Calculated properties

Compound & Space group & Case & Method & Remark & Result \\
\hline
Sn$_4$RuIr$_3$La$_2$Ca$_2$ & Fmm2 & - & PBEsol & - & volume per atom 23.5 Å3/atom \\
Ti2Ag & I4/mmm & -2% uniaxial strain along [100] & r²SCAN & - & lowest zone-center optical phonon frequency (negative if imaginary) 126.4 cm⁻¹ \\
GaTi & P4/mmm & - & PET-OMAD-S (machine-learned potential) & - & volume per atom 16.4 Å3/atom \\
ScAg$_3$Cl$_6$ & R-3 & - & LDA & - & compression modulus 50 GPa \\
Cs2WO4 & I-42m & - & PBEsol & - & calculated energy gap 4.35 eV \\
Sn$_3$Fe$_3$Ru$_3$TiHf$_2$ & Imm2 & - & SCAN+rVV10 & doubtful: it includes the strain energy of another functional's geometry & E$_{form}$ -0.46 eV atom⁻¹ \\
GaRh$_2$Mn & Fm-3m & - & BEEF-vdW & - & D(E) averaged from about 0.2 eV below to about 0.2 eV above E$_F$ 0.700 states/eV per atom; mean Fermi speed 2.345 10⁵ m/s; spin polarization near the Fermi level 74.32 %; maximum site-projected spin moment 3.557 μ_B \\
Ge$_2$MnSe$_4$ & R-3m & under 2 GPa & LDA & - & calculated energy gap 0.00 eV \\